{"formula": "amorphous InGaZnO4 (a-InGaZnO4)", "case": "Zn atom (bonded to 3 O; to 4 O without the defect; 2.61 Å from the defect) at an O vacancy holding one H (charge +1; as H on metal; the missing O was bonded to 2 In and 1 Zn; nearest metals In at 2.0 Å, In at 2.2 Å, Zn at 2.6 Å, Ga at 3.4 Å and Ga at 3.6 Å)", "xc": "r2SCAN", "remark": "such values missed their lab check; a learned potential made the glass; includes a lasting rearrangement of the glass", "quadrupole coupling C_Q of ⁶⁷Zn [MHz]": 52.7, "field-gradient asymmetry η": 0.27}